{"compound": "Sc3SeS2", "space_group": "Immm", "method": "DFT-PBEsol", "near-Fermi-level density of states (DOS, window half-width ≈ 0.2 eV) [states/eV per atom]": 0.527, "G_Hill [GPa]": 54.27, "Young's modulus E in the Hill approximation [GPa]": 138.4, "polycrystalline Poisson's ratio ν (Hill average)": 0.275, "polycrystalline longitudinal elastic wave velocity v_l [km/s]": 6.380, "transverse acoustic velocity v_T in polycrystalline form [km/s]": 3.555}